{"formula": "HgSe2S4", "sg": "C2", "xc": "DFT-r2SCAN", "density [g/cm³]": 4.37, "energy above competing phases [meV/atom]": 63, "cohesive energy [eV/atom]": 2.47}
{"formula": "CrRu3Si2", "sg": "P-3m1", "xc": "DFT-r2SCAN", "density [g/cm³]": 9.05, "energy above competing phases [meV/atom]": -3, "cohesive energy [eV/atom]": 5.85}